Computed values

Zr6N5O (space group C2/m) by GGA-PBEsol -> ΔEf -2.1 eV/atom
tetragonal Fr4 Li3 Na1 Te4 (space group I-42m, no. 121) by GGA-PBEsol -> ΔEf -1.0 eV/atom
monoclinic Ge3 Pt4 Si1 Ta4 (space group Cm, no. 8) by SOGGA -> ΔEf -0.5 eV/atom
GaNbO4 (space group P2/c) by LDA (remark: doubtful: it includes the strain energy of another functional's geometry) -> ΔEf -2.7 eV/atom
orthorhombic Nb2 O8 Ta1 W1 (space group Imm2, no. 44) by optPBE-vdW (remark: doubtful: it includes the strain energy of another functional's geometry) -> ΔEf -2.4 eV/atom
orthorhombic Hf3 In5 (space group Cmmm, no. 65) by r²SCAN+SOC (remark: doubtful: it includes the strain energy of another functional's geometry) -> ΔEf -0.2 eV/atom
orthorhombic Mg1 Ni1 Tb1 (space group Cmcm, no. 63) by GGA-PBEsol -> ΔEf -0.3 eV/atom
tetragonal Al2 Rh3 W1 (space group P4/mmm, no. 123) by vdW-DF-cx (remark: doubtful: it includes the strain energy of another functional's geometry) -> ΔEf -0.7 eV/atom
monoclinic Bi1 S12 Sb7 (space group Pm, no. 6) by TPSS (remark: doubtful: it includes the strain energy of another functional's geometry) -> ΔEf -0.3 eV/atom
orthorhombic Cu2 Fe3 Ni3 (space group Cmmm, no. 65) by AM05 (remark: doubtful: it includes the strain energy of another functional's geometry) -> ΔEf 0.1 eV/atom
tetragonal Ge1 Zr2 (space group I4/mcm, no. 140) by rMS-RPBEl (remark: doubtful: it includes the strain energy of another functional's geometry) -> ΔEf -0.8 eV/atom
hexagonal Cs1 Mo3 S3 (space group P63/m, no. 176) by GGA-PBEsol -> ΔEf -0.9 eV/atom